Calculated properties

Q: What does vdW-DF give for Zn on the Co site (Zn$_\text{Co}$) in Co$_{2}$CsSe$_{2}$ [I4/mmm, No. 139] (25% Zn-doped)?
A: The mean density of states in a window of roughly ±0.4 eV centred on E$_{F}$ is 0.632 states/eV per atom, the near-E$_{F}$ spin polarization is -79.46 %, the total spin magnetic moment of the cell is 6.995 Bohr magnetons and the maximum local spin moment is 1.998 Bohr magnetons.

Task: estimate the LAK result for SnPt$_{5}$Sb [P4/mmm, No. 123].
Answer: mean density of states in a window of roughly ±0.4 eV centred on E$_{F}$ 0.341 states/eV per atom

Task: estimate the MS1 result for Y6Lu2O [Fm-3m].
Answer: mean density of states in a window of roughly ±0.4 eV centred on E$_{F}$ 1.243 states/eV per atom

Task: estimate the DFT-PBEsol result for Ni$_{2}$Si (dinickel silicide) [I4/mmm, No. 139].
Answer: mean density of states in a window of roughly ±0.4 eV centred on E$_{F}$ 0.532 states/eV per atom

Task: estimate the DFT-PBEsol result for Li on the Pd site (Li$_\text{Pd}$) (site 1 of 2) in Pd$_{4}$PtFe$_{5}$ [P4/mmm, No. 123] (25% Li-doped).
Answer: mean density of states in a window of roughly ±0.4 eV centred on E$_{F}$ 0.787 states/eV per atom, near-E$_{F}$ spin polarization -54.26 %, total spin magnetic moment of the cell 15.22 Bohr magnetons and maximum local spin moment 2.937 Bohr magnetons

Q: What does DFT-PBEsol give for a neutral Sc-on-Hf antisite defect (Sc$_\text{Hf}$) in Zr$_{2}$HfSc [P4/mmm, No. 123] (32-atom host supercell)?
A: The mean density of states in a window of roughly ±0.4 eV centred on E$_{F}$ is 1.370 states/eV per atom.

Q: What does DFT-HSE06 give for a neutral Ni-on-Si antisite defect (Ni$_\text{Si}$) (9-fold site) in Ni$_{2}$MoSi$_{3}$ [Pmc2$_{1}$, No. 26] (24-atom host supercell)?
A: The mean density of states in a window of roughly ±0.4 eV centred on E$_{F}$ is 0.304 states/eV per atom.

Q: What does PBEsol+U+D3(BJ) give for NpOSe [P4/nmm, No. 129] (remark: doubtful)?
A: The mean density of states in a window of roughly ±0.4 eV centred on E$_{F}$ is 0.826 states/eV per atom and the near-E$_{F}$ spin polarization is 65.99 %.